DFT results

IrCl(CO)(ads) on (Al,Ir)-terminated IrAl(110) with I preadsorbed at 4.9 nm⁻² (periodic surface cell of 1.02 square nanometres) was studied in rev-vdW-DF2, where its shortest bond from adsorbate Ir to surface Al equals 2.40 Å, its shortest bond from adsorbate Ir to surface Ir equals 2.83 Å, its shortest bond from adsorbate C to surface Ir equals 2.06 Å, its Ir-C bond length within the adsorbate equals 2.01 Å, its C-O bond length within the adsorbate equals 1.18 Å and its Ir-Cl bond length within the adsorbate equals 2.34 Å.